First-principles data

1. NiB (I4_1/amd, #141), (110) surface plane, film 6.2 angstroms in thickness: HSE calculated band gap 0.0 eV [measured: bulk NiB (Cmcm): band gap = 0 eV (metallic, no gap)]